With MS1, we obtain for bismuth at the mercury position (3-fold site) in Cs₂Hg₃Sn₂S₈ (space group P1̄) (substitution level 1/6) a calculated widest band gap in the vicinity of the Fermi level of 1.522 eV and a calculated gap between the highest occupied and lowest unoccupied levels of 0.000 eV. Calculations on W₂Co₃Cu₃ (space group R32) with PBEsol yield an average volume per atom of 12 Å³/atom. Calculations on the (110) surface of Ni2AgCuIn8 (space group P422) (13.9 Å film) with BEEF-vdW yield a work function Φ of 4.6 eV. Calculations on a neutral Ni-on-Ag antisite in Ni3AgAl4 (space group P4/mmm) (32-atom cell, from the pure elements) with MACE-MPA-0 (machine-learned potential) yield a formation enthalpy of -0.6 eV.